Within LDA, Co4CuIn (space group F-43m) (remark: doubtful) is found to have a ΔH_f of 0.22 eV atom⁻¹.
Within r2SCAN, FeZnSn2O6 (space group R3) is found to have a ΔH_f of -1.66 eV atom⁻¹.
Within PBEsol, HgAg2GeSe4 (space group Pmn21, #31) is found to have a ΔH_f of -0.17 eV atom⁻¹.
Zn2BaSi (space group Cmcm, #63) was studied in PET-OMat-S (machine-learned potential), where its ΔH_f equals -0.20 eV atom⁻¹.
Cu3TaTi3 (space group R3m, #160) was studied in PBEsol, where its ΔH_f equals 0.13 eV atom⁻¹.
Al6Ga2Mn (space group P-62m, #189) was studied in PBEsol, where its ΔH_f equals -0.09 eV atom⁻¹.
Sn3NiRu2La3 (space group P-62m, #189) was studied in r2SCAN, where its ΔH_f equals -0.57 eV atom⁻¹.
NbGe7C8 (space group P3m1) was studied in PET-OMat-S (machine-learned potential), where its ΔH_f equals 0.38 eV atom⁻¹.
GaCr2Ta (space group P4/mmm, #123) was studied in PBEsol, where its ΔH_f equals 0.01 eV atom⁻¹.
InSbS2 (space group R3m, #160) was studied in rVV10, where its ΔH_f equals -0.40 eV atom⁻¹.
Within PBEsol, NiCo3Zr2 (space group R-3m, #166) is found to have a ΔH_f of -0.38 eV atom⁻¹.
Within r2SCAN, TaLu2ScO7 (space group Cmcm, #63) is found to have a ΔH_f of -3.61 eV atom⁻¹.